Calculated properties

RbKGeSeS2 [C2/m] was studied in r2SCAN+rVV10, where its bulk modulus equals 20 GPa.
Within r²SCAN, barium monofluoride [R-3m] is found to have a bulk modulus of 32 GPa.
the Sc-Ni-Zn compound Sc3Ni8Zn [R3m] was studied in r²SCAN, where its bulk modulus equals 160 GPa.
Ba6RhN (barium rhodium nitride) [C2/m] was studied in r2SCAN+rVV10, where its bulk modulus equals 14 GPa.